DFT results

| crystal | theory | formation energy with the atom's chemical potential taken in crystalline Si [eV] |
|---|---|---|
| Si migration along the Si⁰-Si²⁺-O path at the Si(110)/SiO2 interface under -0.1% strain (model D, entry 25, Si-Si bond length 2.35 Å, Si-O-Si bond angle 134°) | r²SCAN (VASP, relaxed, arrangements: 3) | 2.46 |